[hybrid DFT (HSE06)] LaCuO2 [P6_3/mmc]: conduction-band effective mass = 0.77 mₑ
[DFT (r2SCAN)] Mg3SnO [Pm-3m] (remark: without LO-TO splitting): top zone-centre optical mode = 321 1/cm
[DFT (r2SCAN)] Ta2W2Mo [I4mm], under uniaxial strain of +2% in the [100] direction (remark: without LO-TO splitting): top zone-centre optical mode = 247 1/cm
[hybrid DFT (HSE06)] Ba4MgCd [P4/mmm]: wavenumber of the lowest-lying optical phonon at the Brillouin zone centre (negative if imaginary) = 25.10 1/cm
[DFT (r2SCAN)] RbGaTe2 [I4/mcm]: wavenumber of the lowest-lying optical phonon at the Brillouin zone centre (negative if imaginary) = 51.15 1/cm
[SevenNet-l3i5 (machine-learned potential)] Mg3CoMn6O16 [P3m1] (remark: not the ground state): arithmetic mean of the Voigt and Reuss shear moduli = 53.63 GPa, isotropic Young's modulus in the Voigt–Reuss–Hill (VRH) scheme = 141.9 GPa, maximum zone-centre phonon frequency ω_max of the modelled cell = 666.4 1/cm, Mg2Mn3O8–Co2Mn3O8 mixing energy (P63mc endmembers as reference) = -0.110 meV per atom, ν_VRH = 0.323, polycrystalline longitudinal sound velocity = 6.918 km/s
[PET-OMAD-S (machine-learned potential)] Ta2Si [I4/mcm], -2.4% biaxial strain parallel to (110): wavenumber of the lowest-lying optical phonon at the Brillouin zone centre (negative if imaginary) = 102.5 1/cm
[DFT (r2SCAN)] Na2CdSbH [P4/mmm]: volume = 19.6 Å^3/atom
[hybrid DFT (HSE06)] Zn5S4Te [P3m1]: lattice parameter a = 3.936 Å, c = 32.28 Å, D_calc = 4.468 g cm⁻³, mean nearest-neighbour (NN) spacing = 2.375 Å, shortest Te–X distance (X in the first shell) = 2.550 Å, longest Te–X distance (X = first-shell neighbor) = 2.653 Å
[PET-OMat-S (machine-learned potential)] TiAlAg2 [Cmcm] (remark: doubtful: the cell and its end members may not have kept one structure): TiAg3–TiAl3 mixing energy (P63/mmc endmembers as reference) = -65.32 meV per atom
[DFT-PBEsol] BaRhAl6 [P4/mmm]: wavenumber of the lowest-lying optical phonon at the Brillouin zone centre (negative if imaginary) = 96.01 1/cm, ρph(300 K) in the ab plane = 12.29 μΩ·cm, phonon-limited electrical resistivity ρc at room temperature = 29.39 μΩ·cm, EPC constant λ = 0.319, conduction-electron mean free path at room temperature = 10.28 nm
[DFT-PBEsol] BaMg2As2O8 [R-3]: conduction-band effective mass = 0.43 mₑ